{"formula": "TmNi₂In", "sg": "Pmma, no. 51", "xc": "r²SCAN", "volume [Å^3/atom]": 17.1}
{"formula": "Mg₃Ga₂S₆", "sg": "R3, no. 146", "xc": "r2SCAN+rVV10", "volume [Å^3/atom]": 22.7}